DFT results

compound	space group	case	theory	remark	lattice thermal conductivity along the c axis at 300 K [W/(m K)]
ZnInAlS₄	I4̄	-	DFT-PBEsol	doubtful	9.123
Mg4CdZnO6	P-3m1	-1.6% uniaxial strain along [0001]	DFT-PBEsol	doubtful: the k-mesh, or the interpolation on it, may be too coarse	6.441
Hf₃ZrO₈	P4̄m2	-	DFT-PBEsol	doubtful	2.874
ilmenite-type ZnSiO₃	R3̄	-	DFT-PBEsol	doubtful	7.881